DFT results

1. AlB2-type B2Sc (space group P6/mmm, #191), Se on the B site, 1-in-16 replacement: r2SCAN meta-GGA ΔE_sub 1.88 eV